Calculated properties

[DFT-r2SCAN] aluminum nitride, complex of the N self-interstitial and Y substituting for Al (N_i–Y_Al), charge +3 (remark: such values missed their lab check; an unsure alignment): initial-state N 1s binding-energy shift from the perfect crystal (one atom 1.2 Å from the defect's centre) = 4.32 eV, initial-state N 1s binding-energy shift from the perfect crystal (one atom 1.4 Å from the defect's centre) = 7.10 eV, initial-state N 1s binding-energy shift from the perfect crystal (one atom 2.5 Å from the defect's centre) = 3.90 eV, initial-state N 1s binding-energy shift from the perfect crystal (one atom 2.6 Å from the defect's centre) = 0.91 eV, initial-state N 1s binding-energy shift from the perfect crystal (one atom 2.8 Å from the defect's centre) = 1.57 eV, initial-state N 1s binding-energy shift from the perfect crystal (one atom 2.9 Å from the defect's centre) = 1.30 eV